Computed values

- Σ5 (310)[001] STGB self-diffusion in fcc Rh: DFT (r2SCAN) (remark: this method missed its lab check) migration barrier of the Rh vacancy (along [001]) 0.80 eV, migration barrier of the Rh vacancy (along [1-30]) 0.85 eV, migration barrier of the Rh self-interstitial (along [001]) 0.27 eV, migration barrier of the Rh self-interstitial (along [1-30]) 0.21 eV
- 180° DW on (112̄0) in wurtzite-type AlN, the armchair inversion boundary, at -3% biaxial strain across the polar axis: DFT (PBEsol) (remark: not checked against measurements) wall energy 342.7 mJ/m², barrier for the whole wall to move one step 384.7 mJ/m², change in polarization across the wall 297.9 μC/cm²
- the 180° domain wall on (10-10) in wurtzite Al0.833Sc0.083Y0.083N, the zigzag inversion boundary IDB*, one random arrangement of 216 sites: PBEsol on r2SCAN+rVV10 geometries (remark: not checked against measurements) wall energy 186 mJ/m², mean barrier for the wall to move one step, held flat 445 mJ/m²
- Si [Fd3̄m, cubic], substitutional As on the Si site at the 90° Shockley partial dislocation, Burgers vector 1/6⟨112⟩, line along ⟨110⟩, glide plane (111), core structure: glide set, with the double-period reconstruction, one defect per 15.4 Å of line: HSE06 on r2SCAN geometries (remark: the same calculation in r2SCAN missed its lab check) binding energy to the dislocation (positive if they attract, charge +1) 0.15 eV
- Si(001)-(2×1) with all other surface sites capped by H, reaction Ge2H6(g) → Ge2H5* + H* (dissociative adsorption) at the two atoms of one dimer (bare Ge and bare Ge), 2.36 nm² cell: transition-state theory on rev-vdW-DF2//r2SCAN+rVV10 (remark: r2SCAN+rVV10 missed its lab check on barriers) log10 of the rate of crossing the barrier in s⁻¹ (from the gas at 1 Torr, per free site, 400 °C) 0.6, log10 of the rate of crossing the barrier in s⁻¹ (from the gas at 1 Torr, per free site, 600 °C) 0.9, log10 of the rate of crossing the barrier in s⁻¹ (from the gas at 1 Torr, per free site, 800 °C) 1.1, log10 of the rate of crossing the barrier in s⁻¹ (from the gas at 1 Torr, per free site, 1000 °C) 1.3, log10 of the rate constant of crossing the barrier in s⁻¹ (from the adsorbed state, 400 °C) 8.3, log10 of the rate constant of crossing the barrier in s⁻¹ (from the adsorbed state, 600 °C) 9.2
- amorphous indium gallium zinc oxide with an atomic ratio of In:Ga:Zn = 1:2:1, Ga atom (bonded to 4 O; 3.84 Å from the defect) at interstitial H (charge -1; as H on metal; nearest metals Zn at 1.6 Å, In at 1.9 Å, Ga at 2.8 Å, In at 2.9 Å and In at 2.9 Å): LAK on r2SCAN geometries (remark: such values missed their lab check; a learned potential made the glass; usually not the lowest form at this charge) quadrupole coupling C_Q of ⁷¹Ga 18.3 MHz
- amorphous InGaZnO₄, Zn atom (bonded to 4 O; 2.89 Å from the defect) at an O vacancy (charge 0; the missing O was bonded to 2 In and 1 Zn; nearest metals In at 1.8 Å, In at 1.8 Å, Zn at 2.9 Å, Zn at 3.4 Å and Ga at 3.6 Å): DFT (r2SCAN) (remark: not checked against measurements; a learned potential made the glass; with the core hole its sign may differ) initial-state Zn 1s binding-energy shift (relative to its element's mean in the defect-free film) 0.13 eV, initial-state Zn 1s binding-energy shift (relative to the same atom without the defect) 0.48 eV
- monoclinic HfO₂, space group P21/c, with Al on 12.5% and Ta on 12.5% of cation sites, stress-free, one quasi-random Hf24Al4Ta4O64 cell: DFT (r2SCAN) mean static permittivity (at fixed strain) 19.1, lowest principal static permittivity (at fixed strain) 16.1, middle principal static permittivity (at fixed strain) 19.7, highest principal static permittivity (at fixed strain) 21.5